Relaxed structures from a DFT study of AlH(CH3)2 adsorbed on Al-terminated RuAl(100) precovered with 2.5 acac per nm²

They can include metastable forms and reference structures, such as a clean host or a free molecule. Learned potentials proposed many of the starting structures, and made any amorphous part.

A slab (Al73C22H35O8Ru54), relaxed in rev-vdW-DF2 with the first 72 atoms held:
192
Lattice="12.6974 0 0 0 12.6974 0 0 0 30" pbc="T T F"
Al 0 0 6
Al 4.233 0 6
Al 8.465 0 6
Al 2.116 2.116 6
Al 6.349 2.116 6
Al 10.581 2.116 6
Al 0 4.233 6
Al 4.233 4.233 6
Al 8.465 4.233 6
Al 2.116 6.349 6
Al 6.349 6.349 6
Al 10.581 6.349 6
Al 0 8.465 6
Al 4.233 8.465 6
Al 8.465 8.465 6
Al 2.116 10.581 6
Al 6.349 10.581 6
Al 10.581 10.581 6
Ru 2.116 0 7.496
Ru 6.349 0 7.496
Ru 10.581 0 7.496
Ru 0 2.116 7.496
Ru 4.233 2.116 7.496
Ru 8.465 2.116 7.496
Ru 2.116 4.233 7.496
Ru 6.349 4.233 7.496
Ru 10.581 4.233 7.496
Ru 0 6.349 7.496
Ru 4.233 6.349 7.496
Ru 8.465 6.349 7.496
Ru 2.116 8.465 7.496
Ru 6.349 8.465 7.496
Ru 10.581 8.465 7.496
Ru 0 10.581 7.496
Ru 4.233 10.581 7.496
Ru 8.465 10.581 7.496
Al 0 0 8.993
Al 4.233 0 8.993
Al 8.465 0 8.993
Al 2.116 2.116 8.993
Al 6.349 2.116 8.993
Al 10.581 2.116 8.993
Al 0 4.233 8.993
Al 4.233 4.233 8.993
Al 8.465 4.233 8.993
Al 2.116 6.349 8.993
Al 6.349 6.349 8.993
Al 10.581 6.349 8.993
Al 0 8.465 8.993
Al 4.233 8.465 8.993
Al 8.465 8.465 8.993
Al 2.116 10.581 8.993
Al 6.349 10.581 8.993
Al 10.581 10.581 8.993
Ru 2.116 0 10.489
Ru 6.349 0 10.489
Ru 10.581 0 10.489
Ru 0 2.116 10.489
Ru 4.233 2.116 10.489
Ru 8.465 2.116 10.489
Ru 2.116 4.233 10.489
Ru 6.349 4.233 10.489
Ru 10.581 4.233 10.489
Ru 0 6.349 10.489
Ru 4.233 6.349 10.489
Ru 8.465 6.349 10.489
Ru 2.116 8.465 10.489
Ru 6.349 8.465 10.489
Ru 10.581 8.465 10.489
Ru 0 10.581 10.489
Ru 4.233 10.581 10.489
Ru 8.465 10.581 10.489
Al 4.221 8.465 11.945
Al 6.346 10.588 11.947
Al 4.233 0.01 11.963
Al 8.47 0.002 11.956
Al 2.124 2.118 11.972
Al 6.34 2.119 11.955
Al 10.587 2.118 11.956
Al 0.003 4.225 11.976
Al 4.231 4.232 11.97
Al 8.465 4.256 11.999
Al 2.108 6.35 11.967
Al 6.369 6.335 11.967
Al 10.561 6.352 11.996
Al 8.472 8.446 11.964
Al 0.003 8.462 11.963
Al 2.108 10.581 11.978
Al 10.587 10.575 11.964
Al 0.001 12.696 11.969
Ru 2.1 0 13.522
Ru 0.033 2.107 13.498
Ru 8.464 2.088 13.502
Ru 4.209 2.154 13.524
Ru 2.118 4.233 13.542
Ru 6.337 4.229 13.527
Ru 10.596 4.246 13.521
Ru 0.028 6.31 13.516
Ru 4.188 6.333 13.497
Ru 2.122 8.471 13.53
Ru 6.345 8.465 13.462
Ru 10.58 8.478 13.503
Ru 4.212 10.583 13.512
Ru 8.478 10.622 13.514
Ru 12.693 10.604 13.526
Ru 6.374 12.69 13.518
Ru 10.587 12.662 13.511
Ru 8.475 6.331 13.823
Al 4.23 0.021 14.731
Al 6.325 2.109 14.743
Al 10.613 2.097 14.702
Al 6.233 6.359 14.746
Al 0.003 8.467 14.731
Al 4.238 8.456 14.748
Al 8.455 8.572 14.743
Al 6.338 10.567 14.745
Al 8.506 0.015 14.933
Al 12.69 0.01 14.919
Al 2.111 2.117 14.926
Al 8.475 4.08 14.877
Al 2.099 6.343 14.929
Al 10.741 6.379 14.888
Al 2.091 10.6 14.936
Al 10.591 10.577 14.937
Al 0.015 4.179 14.951
Al 4.212 4.259 14.956
Al 8.664 6.15 16.443
H 10.39 6.369 16.636
O 2.18 2.075 16.729
O 1.98 6.396 16.734
O 12.688 12.648 16.724
O 12.593 4.022 16.771
O 4.24 4.439 16.776
O 10.568 10.495 16.769
O 2.194 10.668 16.751
O 8.6 12.674 16.763
H 8.032 3.32 17.11
H 9.762 3.748 17.201
C 8.743 4.161 17.189
H 7.964 8.366 17.669
H 6.12 12.553 17.671
H 6.685 7.169 17.824
C 7.783 7.288 17.827
C 8.178 12.023 17.8
C 2.377 6.54 17.948
C 10.006 10.283 17.903
C 2.203 2.42 17.966
C 0.204 3.977 18.021
C 4.34 4.937 17.959
C 2.101 10.942 18.003
C 0.056 12.433 17.982
H 4.215 1.76 18.221
H 8.554 4.568 18.201
H 10.751 8.306 18.201
H 1.365 8.402 18.243
H 10.743 0.374 18.322
C 8.833 10.921 18.36
C 6.926 12.565 18.43
H 6.406 4.971 18.479
H 11.568 5.598 18.487
C 3.502 5.92 18.512
C 1.294 3.294 18.58
H 5.67 3.368 18.588
H 3.536 9.435 18.569
H 4.141 11.094 18.596
C 1.053 11.655 18.606
H 7.078 0.925 18.705
C 11.722 0.445 18.817
C 3.271 1.751 18.788
C 5.495 4.434 18.784
H 8.144 7.043 18.843
C 1.519 7.453 18.782
C 10.685 9.255 18.764
C 3.264 10.467 18.838
H 2.996 0.695 18.942
H 11.99 1.515 18.871
H 0.521 7.005 18.906
C 11.937 4.67 18.951
H 11.72 9.582 18.961
H 11.055 4.025 19.109
H 8.426 10.548 19.301
H 6.607 11.998 19.314
H 3.712 6.182 19.55
H 1.427 3.427 19.654
H 10.165 9.083 19.715
H 1.06 11.681 19.697
H 11.657 0.047 19.839
H 3.416 2.227 19.767
H 1.945 7.653 19.774
H 5.348 4.599 19.859
H 12.383 4.881 19.931
H 3.071 10.537 19.916

A slab (Al73C22H35O8Ru54), relaxed in rev-vdW-DF2 with the first 72 atoms held:
192
Lattice="12.6974 0 0 0 12.6974 0 0 0 30" pbc="T T F"
Al 0 0 6
Al 4.233 0 6
Al 8.465 0 6
Al 2.116 2.116 6
Al 6.349 2.116 6
Al 10.581 2.116 6
Al 0 4.233 6
Al 4.233 4.233 6
Al 8.465 4.233 6
Al 2.116 6.349 6
Al 6.349 6.349 6
Al 10.581 6.349 6
Al 0 8.465 6
Al 4.233 8.465 6
Al 8.465 8.465 6
Al 2.116 10.581 6
Al 6.349 10.581 6
Al 10.581 10.581 6
Ru 2.116 0 7.496
Ru 6.349 0 7.496
Ru 10.581 0 7.496
Ru 0 2.116 7.496
Ru 4.233 2.116 7.496
Ru 8.465 2.116 7.496
Ru 2.116 4.233 7.496
Ru 6.349 4.233 7.496
Ru 10.581 4.233 7.496
Ru 0 6.349 7.496
Ru 4.233 6.349 7.496
Ru 8.465 6.349 7.496
Ru 2.116 8.465 7.496
Ru 6.349 8.465 7.496
Ru 10.581 8.465 7.496
Ru 0 10.581 7.496
Ru 4.233 10.581 7.496
Ru 8.465 10.581 7.496
Al 0 0 8.993
Al 4.233 0 8.993
Al 8.465 0 8.993
Al 2.116 2.116 8.993
Al 6.349 2.116 8.993
Al 10.581 2.116 8.993
Al 0 4.233 8.993
Al 4.233 4.233 8.993
Al 8.465 4.233 8.993
Al 2.116 6.349 8.993
Al 6.349 6.349 8.993
Al 10.581 6.349 8.993
Al 0 8.465 8.993
Al 4.233 8.465 8.993
Al 8.465 8.465 8.993
Al 2.116 10.581 8.993
Al 6.349 10.581 8.993
Al 10.581 10.581 8.993
Ru 2.116 0 10.489
Ru 6.349 0 10.489
Ru 10.581 0 10.489
Ru 0 2.116 10.489
Ru 4.233 2.116 10.489
Ru 8.465 2.116 10.489
Ru 2.116 4.233 10.489
Ru 6.349 4.233 10.489
Ru 10.581 4.233 10.489
Ru 0 6.349 10.489
Ru 4.233 6.349 10.489
Ru 8.465 6.349 10.489
Ru 2.116 8.465 10.489
Ru 6.349 8.465 10.489
Ru 10.581 8.465 10.489
Ru 0 10.581 10.489
Ru 4.233 10.581 10.489
Ru 8.465 10.581 10.489
Al 2.105 2.119 11.947
Al 10.574 2.116 11.944
Al 8.455 4.239 11.948
Al 10.579 10.581 11.95
Al 8.46 0 11.954
Al 6.365 2.113 11.952
Al 4.229 4.244 11.961
Al 0.014 4.258 11.97
Al 2.102 6.356 11.998
Al 6.336 6.36 11.965
Al 10.601 6.351 11.972
Al 0.005 8.441 12.003
Al 4.233 8.466 12.004
Al 8.463 8.465 11.962
Al 2.133 10.572 11.969
Al 6.333 10.578 11.973
Al 0.009 12.689 11.951
Al 4.228 12.678 11.976
Ru 4.233 2.115 13.45
Ru 2.113 0.006 13.535
Ru 10.6 0.031 13.508
Ru 8.498 2.121 13.51
Ru 12.661 2.076 13.484
Ru 2.154 4.243 13.523
Ru 10.575 4.209 13.482
Ru 6.323 4.251 13.508
Ru 8.416 6.38 13.505
Ru 2.131 8.45 13.543
Ru 6.362 8.472 13.537
Ru 10.566 8.465 13.518
Ru 8.44 10.562 13.487
Ru 12.694 10.61 13.501
Ru 6.329 12.685 13.533
Ru 4.263 6.324 13.551
Ru 4.261 10.595 13.573
Ru 0.009 6.361 13.803
Al 2.092 2.128 14.724
Al 6.361 2.122 14.715
Al 0.008 4.117 14.727
Al 8.447 4.25 14.728
Al 10.463 6.321 14.739
Al 10.549 10.602 14.714
Al 8.477 12.681 14.721
Al 2.132 10.573 14.751
Al 4.222 0.058 14.932
Al 10.587 2.123 14.947
Al 2.248 6.343 14.904
Al 6.335 6.368 14.938
Al 4.266 8.463 14.921
Al 8.457 8.488 14.949
Al 12.686 8.624 14.887
Al 6.363 10.578 14.934
Al 0.004 12.694 14.922
Al 4.26 4.15 14.95
Al 0.123 6.529 16.415
H 12.678 8.269 16.634
O 12.457 0.157 16.727
O 4.242 0.679 16.695
O 6.458 6.21 16.747
O 4.43 8.278 16.729
O 10.52 2.316 16.77
O 4.372 3.902 16.796
O 8.609 8.45 16.793
O 6.53 10.594 16.761
H 3.086 6.285 16.924
C 2.019 6.263 17.21
H 2.28 11.876 17.419
H 6.9 0.416 17.508
H 11.663 10.358 17.483
C 3.38 1.006 17.609
H 10.6 5.689 17.601
H 1.867 5.285 17.695
C 7.259 11.024 17.736
C 11.774 12.462 17.749
H 11.932 4.542 17.779
C 11.686 5.62 17.783
C 10.301 1.795 17.929
C 3.912 3.506 17.927
C 4.833 8.436 17.937
C 8.864 9.072 17.893
C 6.509 6.566 17.976
H 1.946 7.055 17.978
H 4.335 10.474 18.136
C 3.272 2.272 18.192
C 12.031 11.072 18.245
C 2.542 12.605 18.201
H 8.416 2.727 18.286
H 10.808 8.261 18.261
C 8.329 10.311 18.288
H 0.412 10.874 18.339
C 6.879 12.356 18.315
C 10.814 0.568 18.38
H 8.398 5.656 18.371
C 5.796 7.628 18.555
H 1.626 0.299 18.658
H 3.08 9.373 18.729
C 4.17 9.543 18.699
H 5.837 12.335 18.669
C 9.38 2.591 18.808
H 7.005 4.673 18.818
H 4.264 5.464 18.785
C 7.397 5.703 18.828
H 11.886 6.01 18.796
C 9.855 8.397 18.798
H 9.803 3.597 18.959
H 3.12 12.075 18.975
H 2.679 2.279 19.111
C 4.071 4.436 19.105
H 9.501 7.391 19.06
H 7.544 12.666 19.13
H 8.764 10.742 19.191
H 11.527 10.863 19.196
H 10.421 0.202 19.329
H 5.993 7.826 19.608
H 4.919 4.097 19.725
H 3.18 4.412 19.749
H 10.032 8.962 19.722
H 4.554 9.652 19.722
H 9.207 2.12 19.784
H 7.473 6.051 19.866

A slab (Al73C22H35O8Ru54), relaxed in rev-vdW-DF2 with the first 72 atoms held:
192
Lattice="12.6974 0 0 0 12.6974 0 0 0 30" pbc="T T F"
Al 0 0 6
Al 4.233 0 6
Al 8.465 0 6
Al 2.116 2.116 6
Al 6.349 2.116 6
Al 10.581 2.116 6
Al 0 4.233 6
Al 4.233 4.233 6
Al 8.465 4.233 6
Al 2.116 6.349 6
Al 6.349 6.349 6
Al 10.581 6.349 6
Al 0 8.465 6
Al 4.233 8.465 6
Al 8.465 8.465 6
Al 2.116 10.581 6
Al 6.349 10.581 6
Al 10.581 10.581 6
Ru 2.116 0 7.496
Ru 6.349 0 7.496
Ru 10.581 0 7.496
Ru 0 2.116 7.496
Ru 4.233 2.116 7.496
Ru 8.465 2.116 7.496
Ru 2.116 4.233 7.496
Ru 6.349 4.233 7.496
Ru 10.581 4.233 7.496
Ru 0 6.349 7.496
Ru 4.233 6.349 7.496
Ru 8.465 6.349 7.496
Ru 2.116 8.465 7.496
Ru 6.349 8.465 7.496
Ru 10.581 8.465 7.496
Ru 0 10.581 7.496
Ru 4.233 10.581 7.496
Ru 8.465 10.581 7.496
Al 0 0 8.993
Al 4.233 0 8.993
Al 8.465 0 8.993
Al 2.116 2.116 8.993
Al 6.349 2.116 8.993
Al 10.581 2.116 8.993
Al 0 4.233 8.993
Al 4.233 4.233 8.993
Al 8.465 4.233 8.993
Al 2.116 6.349 8.993
Al 6.349 6.349 8.993
Al 10.581 6.349 8.993
Al 0 8.465 8.993
Al 4.233 8.465 8.993
Al 8.465 8.465 8.993
Al 2.116 10.581 8.993
Al 6.349 10.581 8.993
Al 10.581 10.581 8.993
Ru 2.116 0 10.489
Ru 6.349 0 10.489
Ru 10.581 0 10.489
Ru 0 2.116 10.489
Ru 4.233 2.116 10.489
Ru 8.465 2.116 10.489
Ru 2.116 4.233 10.489
Ru 6.349 4.233 10.489
Ru 10.581 4.233 10.489
Ru 0 6.349 10.489
Ru 4.233 6.349 10.489
Ru 8.465 6.349 10.489
Ru 2.116 8.465 10.489
Ru 6.349 8.465 10.489
Ru 10.581 8.465 10.489
Ru 0 10.581 10.489
Ru 4.233 10.581 10.489
Ru 8.465 10.581 10.489
Al 4.26 0.017 11.948
Al 4.227 8.462 11.938
Al 2.104 10.548 11.946
Al 6.354 10.591 11.942
Al 8.473 0.018 11.98
Al 12.668 0.003 11.973
Al 2.124 2.144 11.982
Al 6.358 2.114 11.979
Al 10.573 2.112 11.987
Al -0.001 4.239 11.983
Al 4.221 4.224 11.966
Al 8.469 4.25 12
Al 2.11 6.327 11.966
Al 6.369 6.333 11.971
Al 10.563 6.345 11.998
Al 8.478 8.445 11.971
Al 12.692 8.47 11.972
Al 10.588 10.589 11.962
Ru 2.116 12.676 13.385
Ru 6.342 0.015 13.534
Ru 0.013 2.117 13.501
Ru 4.236 2.094 13.517
Ru 6.356 4.2 13.521
Ru 10.587 4.219 13.514
Ru 4.185 6.347 13.495
Ru 0.037 6.355 13.515
Ru 2.1 8.45 13.5
Ru 6.345 8.466 13.481
Ru 10.61 8.469 13.514
Ru 0.025 10.599 13.525
Ru 4.215 10.606 13.454
Ru 8.465 10.627 13.496
Ru 10.603 0.016 13.559
Ru 8.466 2.101 13.554
Ru 2.078 4.217 13.581
Ru 8.465 6.353 13.794
Al 4.216 4.206 14.748
Al 6.227 6.331 14.747
Al 4.212 8.498 14.714
Al 6.316 10.589 14.724
Al 8.48 8.589 14.751
Al 10.608 10.593 14.757
Al 4.179 0 14.855
Al 8.465 0.018 14.928
Al 10.621 2.114 14.927
Al 8.481 4.121 14.904
Al 12.664 4.225 14.949
Al 10.734 6.345 14.857
Al 0.025 8.478 14.925
Al 2.117 10.572 14.859
Al 0.085 0.028 14.965
Al 2.126 2.044 14.955
Al 6.332 2.091 14.951
Al 2.093 6.352 14.953
Al 8.687 6.246 16.43
O 0.738 0.218 16.628
H 10.412 6.353 16.581
O 2.464 10.614 16.638
O 8.257 0.088 16.732
O 10.709 1.992 16.744
C 1.931 1.009 16.782
O 6.218 2.194 16.784
O 12.42 4.375 16.753
O 2.153 6.427 16.779
O 0.124 8.51 16.758
C 3.165 0.178 17.05
H 8.485 3.281 16.953
C 8.385 4.352 17.204
C 3.288 11.496 17.17
H 4.935 10.117 17.328
H 3.949 0.731 17.58
H 7.37 4.466 17.616
H 0.904 2.597 17.833
C 2.505 7.072 17.837
H 6.975 7.722 17.803
C 0.722 8.855 17.84
H 4.549 6.46 17.851
C 8.042 7.455 17.877
H 8.616 8.396 17.897
H 7.579 10.415 17.911
H 0.27 10.931 17.948
C 4.415 10.875 17.947
C 7.742 12.53 17.879
C 1.758 1.936 17.986
C 6.248 1.856 18.023
C 10.954 2.117 17.992
C 11.991 4.398 17.963
H 9.124 4.488 18.013
H 2.651 2.565 18.134
H 12.189 6.513 18.147
H 11.012 0.013 18.279
H 5.134 11.617 18.311
H 4.699 3.282 18.443
C 1.85 8.188 18.361
H 9.172 11.011 18.394
C 6.883 0.716 18.548
C 8.093 11.205 18.489
C 11.368 3.316 18.593
C 3.699 6.501 18.555
C 0.132 10.024 18.569
H 11.746 9.864 18.697
H 3.484 5.46 18.847
C 12.312 5.621 18.772
H 3.988 10.332 18.807
C 10.731 0.907 18.852
H 1.587 1.351 18.914
H 8.201 6.963 18.854
C 5.523 2.78 18.968
H 9.663 0.832 19.118
H 0.67 5.584 19.086
H 6.22 3.559 19.322
H 2.253 8.59 19.291
H 3.986 7.078 19.443
H 0.597 10.192 19.549
H 7.785 11.12 19.539
H 6.661 0.482 19.59
H 11.3 3.365 19.681
H 11.684 5.694 19.669
H 11.319 0.956 19.777
H 5.137 2.25 19.849

A slab (Al73C22H35O8Ru54), relaxed in rev-vdW-DF2 with the first 72 atoms held:
192
Lattice="12.6974 0 0 0 12.6974 0 0 0 30" pbc="T T F"
Al 0 0 6
Al 4.233 0 6
Al 8.465 0 6
Al 2.116 2.116 6
Al 6.349 2.116 6
Al 10.581 2.116 6
Al 0 4.233 6
Al 4.233 4.233 6
Al 8.465 4.233 6
Al 2.116 6.349 6
Al 6.349 6.349 6
Al 10.581 6.349 6
Al 0 8.465 6
Al 4.233 8.465 6
Al 8.465 8.465 6
Al 2.116 10.581 6
Al 6.349 10.581 6
Al 10.581 10.581 6
Ru 2.116 0 7.496
Ru 6.349 0 7.496
Ru 10.581 0 7.496
Ru 0 2.116 7.496
Ru 4.233 2.116 7.496
Ru 8.465 2.116 7.496
Ru 2.116 4.233 7.496
Ru 6.349 4.233 7.496
Ru 10.581 4.233 7.496
Ru 0 6.349 7.496
Ru 4.233 6.349 7.496
Ru 8.465 6.349 7.496
Ru 2.116 8.465 7.496
Ru 6.349 8.465 7.496
Ru 10.581 8.465 7.496
Ru 0 10.581 7.496
Ru 4.233 10.581 7.496
Ru 8.465 10.581 7.496
Al 0 0 8.993
Al 4.233 0 8.993
Al 8.465 0 8.993
Al 2.116 2.116 8.993
Al 6.349 2.116 8.993
Al 10.581 2.116 8.993
Al 0 4.233 8.993
Al 4.233 4.233 8.993
Al 8.465 4.233 8.993
Al 2.116 6.349 8.993
Al 6.349 6.349 8.993
Al 10.581 6.349 8.993
Al 0 8.465 8.993
Al 4.233 8.465 8.993
Al 8.465 8.465 8.993
Al 2.116 10.581 8.993
Al 6.349 10.581 8.993
Al 10.581 10.581 8.993
Ru 2.116 0 10.489
Ru 6.349 0 10.489
Ru 10.581 0 10.489
Ru 0 2.116 10.489
Ru 4.233 2.116 10.489
Ru 8.465 2.116 10.489
Ru 2.116 4.233 10.489
Ru 6.349 4.233 10.489
Ru 10.581 4.233 10.489
Ru 0 6.349 10.489
Ru 4.233 6.349 10.489
Ru 8.465 6.349 10.489
Ru 2.116 8.465 10.489
Ru 6.349 8.465 10.489
Ru 10.581 8.465 10.489
Ru 0 10.581 10.489
Ru 4.233 10.581 10.489
Ru 8.465 10.581 10.489
Al 4.232 0.004 11.956
Al 8.465 -0.001 11.95
Al 12.688 -0.001 11.962
Al 2.117 2.124 11.962
Al 6.339 2.118 11.955
Al 10.588 2.12 11.955
Al 0.003 4.242 11.99
Al 4.231 4.229 11.966
Al 8.465 4.256 11.998
Al 2.101 6.344 11.968
Al 6.37 6.348 11.974
Al 10.569 6.348 12.002
Al 0.003 8.449 11.973
Al 8.474 8.449 11.976
Al 4.224 8.466 11.952
Al 2.124 10.575 11.959
Al 6.356 10.583 11.958
Al 10.576 10.575 11.961
Ru 2.094 0.013 13.503
Ru 0.03 2.104 13.502
Ru 4.2 2.142 13.508
Ru 8.46 2.08 13.489
Ru 2.122 4.229 13.539
Ru 6.329 4.228 13.535
Ru 10.596 4.24 13.528
Ru 4.189 6.325 13.491
Ru 2.098 8.446 13.536
Ru 6.352 8.497 13.495
Ru 10.61 8.48 13.505
Ru 4.261 10.587 13.518
Ru 8.476 10.636 13.52
Ru 12.68 10.575 13.479
Ru 6.368 12.675 13.512
Ru 10.567 12.669 13.507
Ru 0.035 6.348 13.566
Ru 8.466 6.331 13.79
Al 4.228 0.024 14.729
Al 6.318 2.09 14.73
Al 10.611 2.101 14.708
Al 6.227 6.38 14.743
Al 4.231 8.457 14.733
Al 8.496 8.575 14.738
Al 2.112 10.588 14.724
Al 2.103 2.121 14.922
Al 8.47 4.078 14.867
Al 0.015 4.204 14.929
Al 2.113 6.33 14.943
Al 10.72 6.372 14.88
Al 0.002 8.508 14.932
Al 6.374 10.589 14.921
Al 10.591 10.588 14.938
Al 12.672 12.671 14.859
Al 8.472 0.018 14.955
Al 4.212 4.232 14.953
Al 8.624 6.158 16.408
H 10.349 6.332 16.611
O 2.17 1.89 16.72
O 0.103 3.958 16.734
O 6.583 10.723 16.718
O 12.622 12.45 16.729
O 8.585 0.198 16.785
H 8.486 3.133 16.834
O 4.336 4.118 16.798
O 2.285 6.248 16.757
O 12.434 8.701 16.815
C 10.981 10.627 17.05
C 8.533 4.189 17.163
C 11.451 9.288 17.412
C 11.969 11.673 17.492
H 10.053 10.823 17.62
H 7.77 8.284 17.725
H 2.678 8.725 17.655
H 9.45 4.238 17.776
H 7.654 4.316 17.815
C 2.931 6.617 17.811
H 6.624 6.942 17.849
C 7.702 7.19 17.846
C 6.384 11.118 17.925
C 8.259 0.117 18.029
C 2.06 2.086 17.98
C 0.451 4.026 17.966
C 4.455 4.614 17.974
H 4.298 10.72 18.077
H 12.665 6.08 18.21
C 3.927 5.846 18.415
H 10.792 7.481 18.373
C 2.52 7.931 18.41
H 3.893 1.114 18.518
H 5.79 2.992 18.455
H 2.455 0.089 18.61
H 10.124 1 18.614
C 1.315 3.11 18.589
H 1.438 7.929 18.611
C 10.839 8.559 18.569
H 5.333 9.391 18.621
C 5.223 10.488 18.637
C 7.205 12.054 18.571
C 2.832 1.104 18.822
H 11.437 4.975 18.841
C 12.526 5.138 18.763
H 8.104 6.93 18.841
H 9.842 8.949 18.813
H 8.714 2.02 18.916
C 9.079 0.98 18.956
C 5.239 3.791 18.969
C 12.293 11.774 18.954
H 12.565 0.111 19.214
H 0.476 11.137 19.181
H 3.079 8.175 19.323
H 4.279 6.189 19.39
H 5.939 4.421 19.538
H 11.482 8.707 19.459
H 11.462 11.424 19.582
H 7.016 12.204 19.635
H 1.426 3.21 19.669
H 4.554 3.33 19.699
H 5.115 10.836 19.672
H 0.253 5.226 19.772
H 2.753 1.302 19.899
H 9.033 0.637 19.998

A slab (Al73C22H35O8Ru54), relaxed in rev-vdW-DF2 with the first 72 atoms held:
192
Lattice="12.6974 0 0 0 12.6974 0 0 0 30" pbc="T T F"
Al 0 0 6
Al 4.233 0 6
Al 8.465 0 6
Al 2.116 2.116 6
Al 6.349 2.116 6
Al 10.581 2.116 6
Al 0 4.233 6
Al 4.233 4.233 6
Al 8.465 4.233 6
Al 2.116 6.349 6
Al 6.349 6.349 6
Al 10.581 6.349 6
Al 0 8.465 6
Al 4.233 8.465 6
Al 8.465 8.465 6
Al 2.116 10.581 6
Al 6.349 10.581 6
Al 10.581 10.581 6
Ru 2.116 0 7.496
Ru 6.349 0 7.496
Ru 10.581 0 7.496
Ru 0 2.116 7.496
Ru 4.233 2.116 7.496
Ru 8.465 2.116 7.496
Ru 2.116 4.233 7.496
Ru 6.349 4.233 7.496
Ru 10.581 4.233 7.496
Ru 0 6.349 7.496
Ru 4.233 6.349 7.496
Ru 8.465 6.349 7.496
Ru 2.116 8.465 7.496
Ru 6.349 8.465 7.496
Ru 10.581 8.465 7.496
Ru 0 10.581 7.496
Ru 4.233 10.581 7.496
Ru 8.465 10.581 7.496
Al 0 0 8.993
Al 4.233 0 8.993
Al 8.465 0 8.993
Al 2.116 2.116 8.993
Al 6.349 2.116 8.993
Al 10.581 2.116 8.993
Al 0 4.233 8.993
Al 4.233 4.233 8.993
Al 8.465 4.233 8.993
Al 2.116 6.349 8.993
Al 6.349 6.349 8.993
Al 10.581 6.349 8.993
Al 0 8.465 8.993
Al 4.233 8.465 8.993
Al 8.465 8.465 8.993
Al 2.116 10.581 8.993
Al 6.349 10.581 8.993
Al 10.581 10.581 8.993
Ru 2.116 0 10.489
Ru 6.349 0 10.489
Ru 10.581 0 10.489
Ru 0 2.116 10.489
Ru 4.233 2.116 10.489
Ru 8.465 2.116 10.489
Ru 2.116 4.233 10.489
Ru 6.349 4.233 10.489
Ru 10.581 4.233 10.489
Ru 0 6.349 10.489
Ru 4.233 6.349 10.489
Ru 8.465 6.349 10.489
Ru 2.116 8.465 10.489
Ru 6.349 8.465 10.489
Ru 10.581 8.465 10.489
Ru 0 10.581 10.489
Ru 4.233 10.581 10.489
Ru 8.465 10.581 10.489
Al -0.001 0.009 11.983
Al 8.473 0.006 11.978
Al 2.109 2.085 11.956
Al 6.361 2.119 11.958
Al 10.587 2.116 11.973
Al 4.253 4.249 11.954
Al 8.469 4.229 11.991
Al 12.667 4.223 11.967
Al 6.347 6.341 11.974
Al 10.568 6.345 11.96
Al 2.13 6.369 11.972
Al 0.01 8.481 11.959
Al 4.224 8.466 11.963
Al 8.459 8.463 11.957
Al 2.11 10.576 11.991
Al 6.345 10.575 11.966
Al 10.585 10.59 11.968
Al 4.234 12.687 11.96
Ru 2.104 4.214 13.41
Ru 2.098 0.002 13.54
Ru 0.039 2.132 13.538
Ru 4.221 2.141 13.459
Ru 8.469 2.116 13.536
Ru 6.346 4.25 13.541
Ru 0.018 6.335 13.467
Ru 4.226 6.334 13.53
Ru 8.444 6.331 13.543
Ru 6.34 8.432 13.511
Ru 10.58 8.494 13.488
Ru 4.208 10.578 13.541
Ru 8.48 10.6 13.535
Ru 12.692 10.612 13.542
Ru 6.378 12.691 13.532
Ru 10.591 12.679 13.532
Ru 10.589 4.239 13.556
Ru 2.11 8.454 13.552
Al 4.232 0.035 14.728
Al 6.329 2.13 14.741
Al 10.6 6.378 14.736
Al 8.464 8.462 14.741
Al 12.689 8.458 14.746
Al 10.608 2.105 14.752
Al 4.177 4.24 14.838
Al 4.222 8.44 14.769
Al 6.35 10.551 14.753
Al 8.508 0.014 14.948
Al 12.695 0.027 14.946
Al 2.144 2.134 14.922
Al 8.46 4.215 14.94
Al 2.103 6.277 14.941
Al 2.077 10.584 14.94
Al 10.595 10.592 14.936
Al 0.044 4.252 14.954
Al 6.326 6.322 14.956
O 2.484 2.336 16.69
O 0.529 4.544 16.65
O 0.036 0.148 16.79
O 8.36 4.3 16.765
C 1.669 5.39 16.84
O 6.272 6.334 16.792
O 10.516 10.546 16.762
O 1.965 10.723 16.771
O 8.535 12.687 16.782
H 5.05 2.125 17.226
C 3.261 3.336 17.15
C 2.912 4.678 17.194
H 0.484 7.092 17.494
H 3.68 5.321 17.642
H 4.445 10.839 17.597
H 10.867 4.607 17.761
C 8.749 4.936 17.814
H 10.312 8.085 17.766
C 9.83 10.157 17.776
C 2.393 11.331 17.811
C 8.157 12.044 17.832
C 0.632 0.473 17.866
H 0.325 2.575 17.91
C 4.507 2.855 17.855
C 1.32 6.472 17.862
C 6.872 6.625 17.894
H 6.178 0.121 17.988
H 5.19 3.675 18.123
H 2.169 7.146 18.062
H 6.238 8.648 18.094
C 8.691 10.823 18.268
C 8.046 6.021 18.37
C 3.678 10.821 18.395
C 1.717 12.417 18.426
C 10.015 4.45 18.453
C 10.346 8.935 18.473
C 7.071 0.013 18.628
C 0.141 1.7 18.563
H 9.948 3.363 18.616
H 11.751 1.615 18.713
C 6.22 7.72 18.693
H 11.406 9.086 18.737
H 3.544 9.766 18.685
H 4.216 2.318 18.777
H 0.998 6.019 18.821
H 7.389 1.035 18.891
H 5.16 7.469 18.861
H 2.27 0.231 19.218
H 8.258 10.411 19.179
H 8.438 6.412 19.308
H 4.022 11.4 19.26
H 10.237 4.953 19.402
H 9.772 8.681 19.373
H 0.771 9.665 19.441
H 11.032 12.041 19.416
H 0.631 1.864 19.532
H 6.807 12.162 19.541
H 6.71 7.9 19.658
Al 0.686 11.109 20.158
C 11.574 11.889 20.362
H 11.595 0.155 20.898
H 10.963 11.198 20.97
H 2.976 11.052 21.448
C 1.97 11.466 21.623
H 2.085 12.544 21.829
H 1.603 11.011 22.559
